First-principles data

With HSE06 with spin–orbit coupling, we obtain for substitutional P on Ge site 1 of plane 2, with 2 Ge and 2 Si nearest neighbors, in sample 2 of an amorphous Ti0.50(Si,Ge)0.50 contact to Si0.5Ge0.5 an E_seg (bulk → site) of -0.637 eV and an electron injection barrier shift of -0.0891 eV.
Calculations on interstitial Al in the amorphous film of an a-Ti0.50(Si,Ge)0.50/Si0.5Ge0.5 contact (site 1, 1 Ti, 2 Ge and 1 Si neighbors, sample 11) with HSE06 with spin–orbit coupling yield an E_seg (bulk → site) of -0.241 eV and an electron injection barrier shift of -0.0891 eV.
With r2SCAN (our DFT code, unrelaxed), we obtain for the In-doped a-Ti0.33(Si,Ge)0.67/Si0.5Ge0.5 contact (sample 4, dopant on Ge site 4 in plane 3, next to 1 Ti, 1 Ge and 3 Si) an E_seg (bulk → site) of -0.734 eV and an electron injection barrier shift of 0.487 eV.
Calculations on interstitial B in the amorphous film of an a-Ti0.50(Si,Ge)0.50/Si0.5Ge0.5 contact (site 3, 3 Ti, 4 Ge and 1 Si neighbors, sample 16) with PET-MAD (a learned potential, unrelaxed) yield an E_seg (bulk → site) of -0.17 eV.
With HSE06 with spin–orbit coupling, we obtain for Ga substituting for Si in plane 4 (site 1, 4 Si neighbors) at the a-Ti0.33Si0.67/Si interface, sample 1 an E_seg (bulk → site) of -0.363 eV and an electron injection barrier shift of 0.705 eV.
With r2SCAN (our DFT code, on VASP's structure), we obtain for substitutional Se on the Si site (site 5, 7 Ti and 1 Ge neighbors) in the amorphous Ti0.50(Si,Ge)0.50 contact film on Si0.5Ge0.5 (sample 21) an E_seg (bulk → site) of -2.65 eV and an electron injection barrier shift of 0.115 eV.
With r2SCAN (VASP, relaxed), we obtain for the As-on-Si defect in atomic layer 4 (site 1, next to 4 Si atoms) of the Si/amorphous Ti0.50Si0.50 junction, wide sample 6 an E_seg (bulk → site) of -0.404 eV, an electron injection barrier shift of -0.409 eV and a volume expansion caused by the dopant of 1.06 Å³.
With r2SCAN (VASP, relaxed, spin orbit: False), we obtain for In substituting for Si in plane 3 (site 4, 4 Si neighbors) at the a-Ti0.62Si0.38/Si interface, sample 1 an E_seg (bulk → site) of -0.804 eV, an electron injection barrier shift of 0.332 eV and a volume expansion caused by the dopant of 7.01 Å³.
Calculations on substitutional In on Si site 1 (2 Ge and 2 Si neighbors) in layer 5 of the a-Ni0.50(Si,Ge)0.50/Si0.5Ge0.5 interface (sample 3) with r2SCAN (VASP, relaxed, k points: 4, spin orbit: False) yield an E_seg (bulk → site) of -0.0715 eV, an electron injection barrier shift of 0.226 eV and a volume expansion caused by the dopant of 8.50 Å³.
Calculations on Sn substituting for Si in atomic layer 1 of the interface between amorphous Ti0.50Si0.50 and Si (site 3, coordinated by 3 Ti and 3 Si, sample 23) with r2SCAN (VASP, relaxed) yield an E_seg (bulk → site) of -0.607 eV, an electron injection barrier shift of -0.0159 eV and a volume expansion caused by the dopant of 3.10 Å³.
Calculations on Sb_Si at the a-Ti0.50(Si,Ge)0.50/Si0.5Ge0.5 interface (wide sample 3, layer 5, site 3, nearest neighbors: 1 Ge, 3 Si) with PET-MAD (a learned potential, unrelaxed) yield an E_seg (bulk → site) of -0.15 eV.
With HSE06 with spin–orbit coupling, we obtain for Sb for Si in plane 4 (site 6, with 4 Si as neighbours) at a contact of amorphous Ti0.50Si0.50 on Si, wide sample 6 an E_seg (bulk → site) of -0.592 eV and an electron injection barrier shift of -0.428 eV.